Simulation summary

Lu₅N₆Sc (C2/m, No. 12) | r2SCAN | heat of formation -2.1 eV per atom
CsRb3S2 (P-4m2) | vdW-DF-C09 | heat of formation -1.3 eV per atom
AgBiTe2 (I-42d) | SCAN (remark: doubtful: it includes the strain energy of another functional's geometry) | heat of formation 0.0 eV per atom
Al₂LaO₆Y (Pmma, No. 51), Pmma ordered phase, 67% dissimilar pairs | MACE-MPA-0 (machine-learned potential) | heat of formation -3.4 eV per atom
Br₂GeI (C2/m, No. 12) | PET-OMAD-S+D3(BJ) (machine-learned potential) | heat of formation -0.7 eV per atom
Cr₅V (Cmmm, No. 65) | WC (remark: doubtful: it includes the strain energy of another functional's geometry) | heat of formation 0.0 eV per atom
Pt₂Zr (Immm, No. 71) | HSE06 | heat of formation -1.2 eV per atom
STe₃TiV (P3m1, No. 156) | rVV10 | heat of formation -0.6 eV per atom
GeNiTi half-Heusler | SCAN | heat of formation -0.8 eV per atom
ScCdGa (P-6m2) | RPA@r2SCAN | heat of formation -0.4 eV per atom
BaCsH₃ (Pm3̄m, No. 221) | r2SCAN | heat of formation -0.4 eV per atom
P₄Te₃ (R3̄m, No. 166) | WC (remark: doubtful: it includes the strain energy of another functional's geometry) | heat of formation 0.2 eV per atom
Ag8Zr (I4/mmm) | HSE06 | heat of formation 0.1 eV per atom
cobalt disilicide (CoSi₂) (Pnnm, No. 58) | RPA@r2SCAN | heat of formation -0.1 eV per atom [observed: CoSi2 (CaF2 type, Fm-3m): formation enthalpy = -23.6 kcal/mol (298 K)]
NiAs-type nickel selenide | PBEsol | heat of formation -0.3 eV per atom [observed: NiSe (phase not stated): formation enthalpy = -14.7 kcal/mol (precipitated)]
BaCdZn2 (R3m) | HSE06 | heat of formation -0.2 eV per atom
InNTi₂ (R3̄m, No. 166) | r2SCAN+rVV10 | heat of formation -1.2 eV per atom
Sc3CoPt2 (P4/mmm) | MACE-MPA-0 (machine-learned potential) | heat of formation -1.0 eV per atom
AlGaNb₆ (P4̄m2, No. 115) | SevenNet-0 (machine-learned potential) | heat of formation -0.2 eV per atom
Bi₃ScSe₂Te₄ (Imm2, No. 44) | r2SCAN | heat of formation -0.3 eV per atom
CdLi₂Sn (Fm3̄m, No. 225) | LDA | heat of formation -0.4 eV per atom
Au₂In₂Sb (P3̄m1, No. 164) | PBEsol | heat of formation -0.1 eV per atom
barium hexaboride (BaB₆) (Pm3̄m, No. 221) | PBEsol | heat of formation -0.4 eV per atom [observed: formation enthalpy = -79.6 kcal/mol (298 K)]
Fe₃Mn (R3̄m, No. 166) | SCAN (remark: doubtful: it includes the strain energy of another functional's geometry) | heat of formation 0.1 eV per atom